Calculated properties

r²SCAN predicts that Co3Pt2Ga8 (space group Cmmm) has an orbital-resolved DOS at EF for Co 3d (eV⁻¹ per Co atom) of 0.50, an orbital-resolved DOS at EF for Pt 5d (eV⁻¹ per Pt atom) of 0.17, an orbital-resolved DOS at EF for Ga 4s (eV⁻¹ per Ga atom) of 0.035 and an orbital-resolved DOS at EF for Ga 4p (eV⁻¹ per Ga atom) of 0.18.

r²SCAN predicts that YAu2Zn3 intermetallic (space group P6/mmm, no. 191) has an electronic DOS at the Fermi energy of 0.41 per eV per atom.

r²SCAN predicts that MoMn2Co intermetallic (space group Fm-3m, no. 225) has a formation enthalpy of 0.01 eV per atom.

r²SCAN gives CaMn2B6 (calcium manganese boride) (space group Immm, no. 71) a number of electrons in occupied 3d states per Mn atom of 5.7, a DOS-weighted average of E − EF over occupied Mn 3d states of -2.79 eV, a number of electrons in occupied 2p states per B atom of 2.7 and a DOS-weighted average of E − EF over occupied B 2p states of -4.82 eV.

r²SCAN gives YSc2Cu4Ge2Si2 (space group Immm) a C11 of 231 GPa, a C12 of 79.0 GPa, a C13 of 52.8 GPa, a C22 of 219 GPa, a C23 of 62.3 GPa and a C33 of 235 GPa.

r²SCAN gives Mo4Cr2Ge3C3 (space group C2/c, no. 15) a magnetic moment per atom of 0.00 Bohr magnetons per atom.

r²SCAN shifted to the HSE06 gap predicts that Cd3O2 (cadmium oxide) (space group Cc, no. 9) has a calculated optical absorption onset relative to Eg of 0.28 eV, an optical absorption edge at 10 μm⁻¹ (direct transitions only) of 1.74 eV and a photovoltaic efficiency limit of a 0.5 μm film from direct optical transitions of 23.6 %.

r²SCAN+rVV10 predicts that Bi7IrBr12 (bismuth iridium bromide) (space group R-3m, no. 166) has a formation enthalpy of -0.66 eV per atom.